Computed values

Formula  Case  Functional  Remark  ε(0/-1) − E_VBM, 4H-SiC [eV]  ε(0/-2) − E_VBM, 4H-SiC [eV]
P_C–H complex near the SiO2/4H-SiC(11-20) interface  2.1 Å on the 4H-SiC side of interface 1  HISS  one site in one model; one charge is only metastable; the same calculation in HSE06 missed its lab check  4.49  3.90